Computed values

Q: What does HSE06 give for an O vacancy near the interface of amorphous Al2O3 on bixbyite In2O3(001) (0.0 Å into the amorphous Al2O3 from interface 2) (remark: one site in one model; a metastable level; the defect moves or rebonds away from this site; a nearby site is lower; a lower state of another sort isn't counted; this method missed its lab check)?
A: The charge-transition level (+1/0) above the valence band edge of bixbyite In2O3 is 2.30 eV.